Computed values

| compound | case | functional | remark | result |
|---|---|---|---|---|
| the reaction CH2CHCHCO* → CHCHCHCO* + H* on Ru(0001) | - | harmonic transition-state theory on optB88-vdW//rev-vdW-DF2 | the same calculation in rev-vdW-DF2 missed its lab check on barriers | log10 of the forward rate constant in s⁻¹ at 200 °C 8.3; log10 of the forward rate constant in s⁻¹ at 300 °C 9.1; log10 of the forward rate constant in s⁻¹ at 400 °C 9.6; log10 k_b (s⁻¹ per site, unit coverages) at 300 °C 6.2; log10 γ at 300 °C, γ = reaction probability per gas-surface collision 0.0 |
| the reaction CH3OH* + Cl* → CH3O* + HCl* on Ni(111) | - | harmonic transition-state theory on r2SCAN+rVV10//rev-vdW-DF2 | the same calculation in rev-vdW-DF2 missed its lab check on barriers | log10 of the forward rate coefficient in s⁻¹ per surface site at 200 °C, for unit coverages of the reactants 1.3; log10 of the forward rate coefficient in s⁻¹ per surface site at 300 °C, for unit coverages of the reactants 3.4; log10 of the forward rate coefficient in s⁻¹ per surface site at 400 °C, for unit coverages of the reactants 4.9; log10 k_b (s⁻¹ per site, unit coverages) at 300 °C 11.3 |
| dissociation of adsorbed H2 into 2 H adatoms on Rh(111) with CH2CHCH2 preadsorbed at 3.0 nm⁻² | slab cell with a surface area of 1.01 nm² | harmonic transition-state theory on r2SCAN+rVV10//rev-vdW-DF2 | the same calculation in rev-vdW-DF2 missed its lab check on clean surfaces' barriers; an adsorbed state may be short-lived; it may split as it lands; the slab's lower magnetic state isn't used | log10 of the forward rate constant in s⁻¹ at 200 °C 13.0; log10 of the forward rate constant in s⁻¹ at 300 °C 13.0; log10 of the forward rate constant in s⁻¹ at 400 °C 13.0 |
| the reaction MoO(acac)2(OH)* + H* → MoO(acac)2* + H2O* on Mo(110) | acac: acetylacetonate | harmonic transition-state theory on r2SCAN+rVV10//rev-vdW-DF2 | the same calculation in rev-vdW-DF2 missed its lab check on barriers; only an estimate, as no saddle converged | log10 of the forward rate coefficient in s⁻¹ per surface site at 200 °C, for unit coverages of the reactants -2.2; log10 of the forward rate coefficient in s⁻¹ per surface site at 300 °C, for unit coverages of the reactants 0.6; log10 of the forward rate coefficient in s⁻¹ per surface site at 400 °C, for unit coverages of the reactants 2.6; log10 k_b (s⁻¹ per site, unit coverages) at 300 °C 8.6 |
| decomposition of chemisorbed or physisorbed HN(CH3)2 to surface-bound N(CH3)2 and H on Ni/Si-terminated NiSi(111) | - | harmonic transition-state theory on optB88-vdW//rev-vdW-DF2 | the same calculation in rev-vdW-DF2 missed its lab check on barriers | log10 of the forward rate constant in s⁻¹ at 200 °C 6.5; log10 of the forward rate constant in s⁻¹ at 300 °C 7.7; log10 of the forward rate constant in s⁻¹ at 400 °C 8.5; log10 k_b (s⁻¹ per site, unit coverages) at 300 °C 2.2; log10 γ at 300 °C, γ = reaction probability per gas-surface collision 0.0 |
| HCN* -> CH* + N* on γ-TiAl(110) with Al termination | - | harmonic transition-state theory on r2SCAN+rVV10//rev-vdW-DF2 | the same calculation in rev-vdW-DF2 missed its lab check on barriers; the slab's lower magnetic state isn't used | log10 of the forward rate constant in s⁻¹ at 200 °C 7.1; log10 of the forward rate constant in s⁻¹ at 300 °C 8.2; log10 of the forward rate constant in s⁻¹ at 400 °C 9.0; log10 k_b (s⁻¹ per site, unit coverages) at 300 °C -5.2; log10 γ at 300 °C, γ = reaction probability per gas-surface collision 0.0 |
| decomposition of chemisorbed or physisorbed CHOH to surface-bound COH and H on Co/Si-terminated CoSi2(110) | - | harmonic transition-state theory on optB88-vdW//rev-vdW-DF2 | the same calculation in rev-vdW-DF2 missed its lab check on barriers | log10 of the forward rate constant in s⁻¹ at 200 °C 2.7; log10 of the forward rate constant in s⁻¹ at 300 °C 4.5; log10 of the forward rate constant in s⁻¹ at 400 °C 5.8; log10 k_b (s⁻¹ per site, unit coverages) at 300 °C 7.8 |
| Al(CH3CH(CH2)CH3)3Br → Al(CH3CH(CH2)CH3)3 + Br (all species adsorbed, Al3Ta(110), Al termination) | - | harmonic transition-state theory on RPBE//rev-vdW-DF2 | - | log10 of the forward rate constant in s⁻¹ at 200 °C 8.8; log10 of the forward rate constant in s⁻¹ at 300 °C 9.5; log10 of the forward rate constant in s⁻¹ at 400 °C 10.0; log10 k_b (s⁻¹ per site, unit coverages) at 300 °C 12.3 |